[TASK] a Ga dangling bond (backed by two As and one O) with added SH near the interface of Al2O3 on cation-terminated In0.5Ga0.5As(001), 0.3 Å into the In0.5Ga0.5As from interface 2, the lower cation-terminated (001) face of In0.5Ga0.5As against Al2O3 (remark: one site in one model; one charge is only metastable; a lower structure may be missing; the passivant also bonds to other atoms; the same calculation in HSE06 missed its lab check): ε(0/-1) − E_VBM, In0.5Ga0.5As = 1.04 eV, ε(-1/-2) − E_VBM, In0.5Ga0.5As = 1.36 eV